{"compound": "(010) CrFeCoGe surface", "space_group": "No. 44", "system": "top layer CrFeCoGe, then CrFeCoGe", "method": "r²SCAN", "Cr surface-atom displacement along the outward normal, referenced to the slab center [angstrom]": 0.05, "Fe surface-atom displacement along the outward normal, referenced to the slab center [angstrom]": 0.05, "Co surface-atom displacement along the outward normal, referenced to the slab center [angstrom]": -0.06, "Ge surface-atom displacement along the outward normal, referenced to the slab center [angstrom]": 0.04}
{"compound": "(001) Zr4BN2 surface", "space_group": "No. 63", "system": "top layer half a plane of ZrB, then Zr", "method": "r²SCAN", "B surface-atom displacement along the outward normal, referenced to the slab center [angstrom]": -0.59, "Zr surface-atom displacement along the outward normal, referenced to the slab center [angstrom]": -0.11}